r2SCAN+rVV10 run on fluorinated (111) facet of bixbyite Y2O3 carrying 3.1 F per square nanometre, reaction YI* + F* + HI(g) → YI2* + HF(g) at a top Y atom (originally bonded to 3 O and 3 F), 1.94 nm² cell (remark: not checked against measurements; a state may be metastable) finished: reaction energy of the ligand's uptake = 0.28 eV
r2SCAN+rVV10 run on ZrO2(-111) (monoclinic, fluorinated surface, 18.0 F/nm²), reaction Zr* + F* + CH3SH(g) → Zr(SCH3)* + HF(g) at a top Zr atom (originally bonded to 6 F; already out on the surface, 6.4 Å from its lattice site), in a rebuilt form of the surface, 1.33 nm² cell (remark: not checked against measurements; the surface has many rebuilt forms, and lower ones may exist; the surface is metastable, as it has a lower form) finished: reaction energy of the ligand's uptake = 0.74 eV
RPBE//r2SCAN+rVV10 run on six-coordinate site of α-AlF3(01-12), reaction Al(OiPr)* + F* + iPrOH(g) → Al(OiPr)2* + HF(g) at a top Al atom (originally bonded to 6 F), 1.92 nm² cell (remark: not checked against measurements; a state may be metastable) finished: reaction energy of the ligand's uptake = 1.13 eV
rev-vdW-DF2//r2SCAN+rVV10 run on clean anatase TiO2(101), reaction Ti(CF3COO)2* + CF3COOH(g) → Ti(CF3COO)3* + H* (on O) at a top Ti atom (originally bonded to 5 O), 1.55 nm² cell (remark: not checked against measurements; a state may be metastable) finished: reaction energy of the ligand's uptake = -0.85 eV